cinnabar-type HgSe | GLLB-SC | conduction-band effective mass: 0.63 m0 [experimental value: HgSe (zinc blende, F-43m): electron mass = 0.03 m_e]
ordered Ga1.5Al0.5O3 (R3, No. 146) | LDA | conduction-band effective mass: 0.28 m0